Compound & Case & Theory & Remark & Result \\
\hline
Mo migration along the coincidence-lattice interface of Ir(111) with Si-terminated 3C-SiC(111) & domain-matched at 4:3 surface unit cells, 30° twist, SiC carrying strains of 1.9% and 1.9% & r2SCAN & this method missed its lab check; an idealized interface & migration energy of the Mo–vacancy pair on Ir sites along [$\bar{1}$01] 3.04 eV; migration energy of the Mo–vacancy pair on Ir sites along [1$\bar{2}$1] 3.04 eV \\
A-type lanthanum sesquioxide & point defect Ge$_{La}$, charge 0, spin 1/2, about C3v symmetry, nucleus: Ge with 4 O at 1.89 to 1.93 Å, part of the defect and with the most spin & r2SCAN on HSE06 geometries & this charge is never the stable one & ⁷³Ge NQCC (eQV_zz/h) 22.4 MHz; Voronoi spin population of the atom 0.426 electrons \\
gas-phase dissociative ionization e⁻ + Zr(OMe)3(OSiMe3) → Zr(OMe)3⁺ + OSiMe3 + 2 e⁻ & - & B2GP-PLYP-D3(BJ)//ωB97X-D3(BJ) & not checked against measurements & E$_{th}$ (thermochemical, 0 K) 11.64 eV \\
amorphous Ga-Zn oxide (Ga:Zn = 1:5) & O atom (bonded to 1 Ga and 3 Zn; 3.61 Å from the defect) at an O vacancy holding two H (charge +2; as one H on metal and a hydroxyl; the missing O was bonded to 1 Ga and 3 Zn; nearest metals Ga at 1.7 Å, Zn at 2.1 Å, Zn at 2.1 Å, Zn at 2.3 Å and Zn at 3.4 Å) & r2SCAN & such values missed their lab check; a learned potential made the glass & ¹⁷O quadrupolar coupling constant C_Q 1.65 MHz; EFG tensor asymmetry 0.54 \\